DFT results

When Hf$_2$ZrTiS$_4$Se$_4$ in C2/m is calculated with CAM-B3LYP, the computed band gap E$_g$ is 3.38 eV.